DFT results

| Crystal | System | Method | Remark | Result |
|---|---|---|---|---|
| amorphous Ga-Zn-O with Ga:Zn = 1:2 | O atom (neighbours Ga at 1.87 Å (which has 4 O), Ga at 1.95 Å (4 O), Zn at 2.07 Å (4 O), Zn at 2.16 Å (4 O); 2.89 Å from the defect) at an O vacancy (charge +2; the missing O was bonded to 3 Zn; nearest metals Zn at 2.1 Å, Zn at 2.7 Å, Zn at 2.7 Å, Ga at 3.2 Å and Zn at 3.3 Å), 1 eV broadening, energy scale calibrated to ZnO's measured peak | r2SCAN with a full core hole | such values missed their lab check; a learned potential made the glass; includes a lasting rearrangement of the glass | O K-edge onset energy (σ = 0.25 Mb) 532.66 eV; O K-edge XAS intensity-weighted average energy (IWAE, 528–548 eV) 538.77 eV; position of the 1st of 3 absorption peaks at the O K edge 534.8 eV; position of the 2nd of 3 oxygen K-edge absorption peaks 539.3 eV; O K-edge photoabsorption peak location (no. 3 of 3) 546.7 eV |
| amorphous In-Ga-O with In:Ga = 2:1 | O atom (neighbours Ga at 1.92 Å (which has 5 O), Ga at 1.94 Å (4 O), In at 2.06 Å (5 O)), defect-free, quenched sample 5, 1 eV broadening, energy scale calibrated to ZnO's measured peak | r2SCAN with half a core hole | such values missed their lab check; a learned potential made the glass | O K-edge onset energy (σ = 0.25 Mb) 531.88 eV; O K-edge XAS intensity-weighted average energy (IWAE, 528–548 eV) 538.74 eV; position of the 1st of 2 absorption peaks at the O K edge 534.7 eV; position of the 2nd of 2 oxygen K-edge absorption peaks 537.1 eV |
| amorphous In-Ga-Zn oxide (In:Ga:Zn = 1:3:2) | O atom (neighbours Ga at 1.92 Å (which has 4 O), Ga at 1.97 Å (4 O), In at 2.18 Å (5 O); 2.51 Å from the defect) at an O vacancy (charge +2; the missing O was bonded to 1 In and 2 Ga; nearest metals Ga at 2.3 Å, In at 2.3 Å, Ga at 2.8 Å, Ga at 3.2 Å and Ga at 3.2 Å), 1 eV broadening, energy scale calibrated to ZnO's measured peak | LAK with a full core hole on r2SCAN geometries | such values missed their lab check; a learned potential made the glass | O K-edge onset energy (σ = 0.25 Mb) 531.61 eV; O K-edge XAS intensity-weighted average energy (IWAE, 528–548 eV) 538.54 eV; position of the 1st of 5 absorption peaks at the O K edge 532.8 eV; position of the 2nd of 5 oxygen K-edge absorption peaks 535.0 eV; O K-edge photoabsorption peak location (no. 3 of 5) 536.9 eV; energy of the 4th of 5 peaks in the oxygen K-edge X-ray absorption spectrum 540.1 eV |
| amorphous Ga-Zn-O with Ga:Zn = 5:1 | O atom (neighbours Ga at 1.79 Å (which has 4 O), Ga at 1.88 Å (4 O), Ga at 1.91 Å (5 O)), defect-free, quenched sample 2, 1 eV broadening, energy scale calibrated to ZnO's measured peak | LAK with a full core hole on r2SCAN geometries | such values missed their lab check; a learned potential made the glass | O K-edge onset energy (σ = 0.25 Mb) 533.23 eV; O K-edge XAS intensity-weighted average energy (IWAE, 528–548 eV) 538.83 eV; X-ray energy at which the O K-edge absorption has its only peak 534.8 eV |